BaSnTeO6 in P312; HSE06; calculated E_g (direct): 4.68 eV